DFT results

Formula & Case & Method & Remark & Result \\
\hline
substitutional Sn on the Nb site in amorphous Ni$_{60}$Nb$_{40}$ & site average & PBEsol on r²SCAN geometries & not checked against measurements; a learned potential made the glass; only 2 sites gave a value & substitution energy (against bulk Sn and bulk Nb) -0.13 eV \\
Ir substituting for one Si atom in the first atomic plane of the Si-terminated (021) surface of TiSi$_2$ in the C49 structure & a < c < b setting & rev-vdW-DF2 & this method missed its lab check on pure metals; the real surface would probably be partly covered by its own adatoms & substitution energy (Ir taken from solid Ir, Si returned to solid Si) 0.85 eV; segregation energy (from the like site 5.4 Å deep, negative if this site is favored) -0.13 eV \\
Pd_Ni defect 4.3 Å beneath the Al-terminated (100) surface of NiAl & - & BEEF-vdW on rescaled rev-vdW-DF2 geometries & the same calculation in rev-vdW-DF2 missed its lab check on pure metals; the clean slab may be magnetic & substitution energy (Pd taken from solid Pd, Ni returned to ferromagnetic solid Ni) -0.11 eV \\
Sc in place of one Si atom 1.4 Å below the Si-terminated MnP-type RhSi(011) surface & axes b < a < c & BEEF-vdW on rescaled rev-vdW-DF2 geometries & the same calculation in rev-vdW-DF2 missed its lab check on pure metals & substitution energy (Sc taken from solid Sc, Si returned to solid Si) 0.87 eV; segregation energy (from the like site 4.2 Å deep, negative if this site is favored) -0.06 eV \\
hexagonal MoSi$_2$(10-11), Si-terminated, with one Si at 0.6 Å depth replaced by Ir & - & RPBE on rescaled rev-vdW-DF2 geometries & the same calculation in rev-vdW-DF2 missed its lab check on pure metals & substitution energy (Ir taken from solid Ir, Si returned to solid Si) 0.89 eV; segregation energy (from the like site 4.5 Å deep, negative if this site is favored) -0.83 eV \\
Sc in place of one Si atom 1.6 Å below the Ni/Si-terminated NiSi(010) surface & axes b < a < c & BEEF-vdW on rescaled rev-vdW-DF2 geometries & the same calculation in rev-vdW-DF2 missed its lab check on pure metals & substitution energy (Sc taken from solid Sc, Si returned to solid Si) -0.08 eV; segregation energy (from the like site 5.0 Å deep, negative if this site is favored) -0.36 eV \\
substitutional Sb on the Ru site in amorphous Ru$_{50}$Ta$_{50}$ & site average & RPBE on r²SCAN geometries & not checked against measurements; a learned potential made the glass; only 2 sites gave a value & substitution energy (against bulk Sb and bulk Ru) 0.70 eV \\
substitutional Pd on the Cu site in amorphous Cu$_{50}$Ta$_{50}$ & site average & PBEsol on r²SCAN geometries & not checked against measurements; a learned potential made the glass; only 2 sites gave a value & substitution energy (against bulk Pd and bulk Cu) -0.64 eV \\
TiSi(210) slab with one Br atom substituted at the Ti site 5.1 Å below its Si/Ti-terminated surface & axis convention b < c < a & rev-vdW-DF2 & this method missed its lab check on pure metals & substitution energy (Br taken from gaseous HBr minus ½ H2, Ti returned to solid Ti) 5.62 eV \\
Hf in place of one Ta atom 3.7 Å below the N-terminated ε-TaN(10-11) surface & - & RPBE on rescaled rev-vdW-DF2 geometries & the same calculation in rev-vdW-DF2 missed its lab check on pure metals & substitution energy (Hf taken from solid Hf, Ta returned to solid Ta) -1.21 eV \\
Mg_Si defect 5.4 Å beneath the Sc-terminated (010) surface of ScSi & c shortest, b longest axis (c < a < b) & BEEF-vdW on rescaled rev-vdW-DF2 geometries & the same calculation in rev-vdW-DF2 missed its lab check on pure metals & substitution energy (Mg taken from solid Mg, Si returned to solid Si) 2.39 eV \\
Rh incorporated at one Si lattice site lying 4.2 Å under the mixed Ru/Si termination of CsCl-type RuSi(110) & - & BEEF-vdW on rescaled rev-vdW-DF2 geometries & the same calculation in rev-vdW-DF2 missed its lab check on pure metals & substitution energy (Rh taken from solid Rh, Si returned to solid Si) 2.15 eV \\
Rh_Nb defect 4.6 Å below the Nb(110) surface & - & RPBE on rescaled rev-vdW-DF2 geometries & the same calculation in rev-vdW-DF2 missed its lab check on pure metals & substitution energy (Rh taken from solid Rh, Nb returned to solid Nb) -1.32 eV \\
Ga in place of one Ti atom 4.2 Å below the TiN(100) surface & - & rev-vdW-DF2 & this method missed its lab check on pure metals & substitution energy (Ga taken from gaseous GaH3 minus 3/2 H2, Ti returned to solid Ti) 2.98 eV \\
Ru(10-11) with one top-layer Ru atom replaced by W & - & rev-vdW-DF2 & this method missed its lab check on pure metals & substitution energy (W taken from solid W, Ru returned to solid Ru) 0.00 eV; segregation energy (from the like site 4.4 Å deep, negative if this site is favored) 0.28 eV \\
Sb_Mo defect 2.5 Å below the Mo(111) surface & - & r²SCAN+rVV10 on rescaled rev-vdW-DF2 geometries & the same calculation in rev-vdW-DF2 missed its lab check on pure metals & substitution energy (Sb taken from gaseous SbH3 minus 3/2 H2, Mo returned to solid Mo) -0.04 eV; segregation energy (from the like site 5.2 Å deep, negative if this site is favored) 0.28 eV \\